Simulation summary

- Mg3Se2S (Cc): r²SCAN+rVV10 highest phonon frequency 388 cm-1, highest longitudinal phonon frequency at gamma 388 cm-1, mean phonon frequency 212 cm-1, Debye temperature of the mean phonon frequency 407 K, widest phonon gap 45 cm-1, zero point energy 39.4 meV/atom
- VSb2Se4 (C2/m): r²SCAN+rVV10 highest phonon frequency 246 cm-1, highest longitudinal phonon frequency at gamma 246 cm-1, mean phonon frequency 133 cm-1, Debye temperature of the mean phonon frequency 256 K, widest phonon gap 8 cm-1, zero point energy 24.8 meV/atom